Computed values

Crystal	Symmetry	Method	Result
AsBiSb₂	R3m	r²SCAN+rVV10	average Bi Bader charge 0.11 e; average Sb Bader charge 0.11 e; average As Bader charge -0.33 e
FeIr₃	Imm2	r2SCAN	average Fe Bader charge 0.83 e; average Ir Bader charge -0.28 e
La6Ag3N2	I4/mmm	r2SCAN	average La Bader charge 1.37 e; average Ag Bader charge -1.55 e; average N Bader charge -1.77 e
Na2CaZnAs2	Pmc21	r2SCAN	average Na Bader charge 0.80 e; average Ca Bader charge 1.41 e; average Zn Bader charge 0.34 e; average As Bader charge -1.68 e
CoHfIn	Cmcm	r2SCAN	average Hf Bader charge 1.44 e; average Co Bader charge -1.20 e; average In Bader charge -0.24 e
Ag₂Au₄Ga	C2/m	r2SCAN	average Ag Bader charge 0.20 e; average Au Bader charge -0.27 e; average Ga Bader charge 0.69 e
RbSe₄SrV	P2₁/m	r²SCAN+rVV10	average Rb Bader charge 0.83 e; average Sr Bader charge 1.53 e; average V Bader charge 1.42 e; average Se Bader charge -0.94 e
Sr3Ir2Sb4	C2/m	r²SCAN+rVV10	average Sr Bader charge 1.37 e; average Ir Bader charge -1.04 e; average Sb Bader charge -0.51 e
InY	Pnma	r2SCAN	average Y Bader charge 1.41 e; average In Bader charge -1.41 e
EuHfO₇Si₂	C2	r2SCAN	average Eu Bader charge 1.66 e; average Hf Bader charge 2.77 e; average Si Bader charge 3.32 e; average O Bader charge -1.58 e
AsSbZr₂	P6₃/mmc	r2SCAN	average Zr Bader charge 1.55 e; average Sb Bader charge -1.32 e; average As Bader charge -1.78 e
Sr2ScMg3Sn4	P-4m2	r2SCAN	average Sr Bader charge 1.40 e; average Sc Bader charge 1.42 e; average Mg Bader charge 1.44 e; average Sn Bader charge -2.14 e
Ga₅PtSc	P4/mmm	r2SCAN	average Sc Bader charge 1.44 e; average Pt Bader charge -1.42 e; average Ga Bader charge 0.00 e
H₁₈I₆N₆Ni	C2/c	r²SCAN+U+rVV10	average Ni Bader charge 1.24 e; average N Bader charge -1.14 e; average H Bader charge 0.40 e; average I Bader charge -0.26 e
Ca7Mg2N6	C2/m	r2SCAN	average Ca Bader charge 1.38 e; average Mg Bader charge 1.64 e; average N Bader charge -2.15 e
B₃LiN₆Sr₄	Im-3m	r2SCAN	average Li Bader charge 0.91 e; average Sr Bader charge 1.54 e; average B Bader charge 2.08 e; average N Bader charge -2.22 e
Sc2MgZrN	P4/mmm	r2SCAN	average Sc Bader charge 1.18 e; average Mg Bader charge 0.82 e; average Zr Bader charge -1.05 e; average N Bader charge -2.14 e
Ce₃K₄LaS₈	R-3m	r²SCAN+rVV10	average K Bader charge 0.81 e; average La Bader charge 1.92 e; average Ce Bader charge 1.88 e; average S Bader charge -1.35 e
Mn₃Ni	Pmmn	r2SCAN	average Mn Bader charge 0.26 e; average Ni Bader charge -0.78 e
AsCaMn₂N	Cmcm	r2SCAN	average Ca Bader charge 1.47 e; average Mn Bader charge 0.83 e; average As Bader charge -1.44 e; average N Bader charge -1.70 e
NiPd₃Te₈	C2/m	r²SCAN+rVV10	average Ni Bader charge 0.10 e; average Pd Bader charge -0.17 e; average Te Bader charge 0.05 e
MgPdSn₂	Cmcm	r2SCAN	average Mg Bader charge 1.53 e; average Pd Bader charge -1.34 e; average Sn Bader charge -0.10 e
Bi₁₂Ru₄Sr	Im-3	r²SCAN+rVV10	average Sr Bader charge 1.40 e; average Ru Bader charge -0.48 e; average Bi Bader charge 0.04 e
Be₂H₈LaLi	P-3	r2SCAN	average Li Bader charge 0.89 e; average La Bader charge 1.96 e; average Be Bader charge 1.63 e; average H Bader charge -0.76 e
InLa₂Zn₆	P-3m1	r2SCAN	average La Bader charge 1.32 e; average Zn Bader charge -0.37 e; average In Bader charge -0.44 e
InPtSr	P2₁/m	r2SCAN	average Sr Bader charge 1.36 e; average Pt Bader charge -1.57 e; average In Bader charge 0.21 e
MnCoRuZn	F-43m	r2SCAN	average Mn Bader charge 0.61 e; average Co Bader charge -0.09 e; average Ru Bader charge -0.70 e; average Zn Bader charge 0.19 e
AsNaO₅V	P2₁/c	r²SCAN+U	average Na Bader charge 0.90 e; average V Bader charge 2.23 e; average As Bader charge 2.85 e; average O Bader charge -1.19 e
AcPu₂Se₆Tl₃	C2/m	r²SCAN+rVV10	average Tl Bader charge 0.55 e; average Ac Bader charge 1.98 e; average Pu Bader charge 1.72 e; average Se Bader charge -1.18 e
Co₂Ge₂Np	I4/mmm	r2SCAN	average Np Bader charge 1.49 e; average Co Bader charge -0.25 e; average Ge Bader charge -0.50 e
Mn₃O₆Sn	Pc	r²SCAN+U	average Mn Bader charge 1.73 e; average Sn Bader charge 2.55 e; average O Bader charge -1.29 e
V3Mo3Al2	R32	r2SCAN	average V Bader charge 0.58 e; average Mo Bader charge -0.96 e; average Al Bader charge 0.57 e